According to r²SCAN+rVV10, tetragonal (P42/nmc) Hf0.5Zr0.5O2 with Cd on 9.38% of the cation sites and compensating vacancies on 4.69% of the O sites (stress-free, one quasi-random Zr15Hf14Cd3O61 cell) (remark: the tetragonal cell is distorted, and is tetragonal only on average) has an ECN(Cd) of 6.3, a mean interatomic distance from Cd to its bonded neighbors of 2.321 Å, an ECN(Hf) of 6.7, a mean interatomic distance from Hf to its bonded neighbors of 2.137 Å, an ECN(Zr) of 6.7 and a mean interatomic distance from Zr to its bonded neighbors of 2.145 Å.